Computed values

1. Li3Ba2NbN4 (C2/c), holes: HSE06 with spin–orbit coupling Seebeck coefficient α for a doping density of 1e+18/cm³ at 900 K 824 μV K⁻¹, Seebeck coefficient α for a doping density of 1e+19/cm³ at 900 K 626 μV K⁻¹, Seebeck coefficient α for a doping density of 1e+20/cm³ at 900 K 427 μV K⁻¹, Seebeck coefficient α for a doping density of 1e+21/cm³ at 900 K 229 μV K⁻¹